Computed values

Within RPBE//r2SCAN+rVV10, the reaction Hf* + 4 F* + Ga(NMe2)3(g) → Hf vacancy + HfF3(NMe2)(g) + GaF(NMe2)2(g) at a top Hf atom (originally bonded to 6 F; already out on the surface, 6.3 Å from its lattice site) on m-HfO₂(-111) fluorinated to 18.3 F per nm² (in a rebuilt form of the surface, 1.31 nm² cell) (remark: r2SCAN+rVV10 missed its lab check on which materials etch; the surface has many rebuilt forms, and lower ones may exist; the surface is metastable, as it has a lower form) is found to have an overall reaction energy per atom removed of 1.16 eV.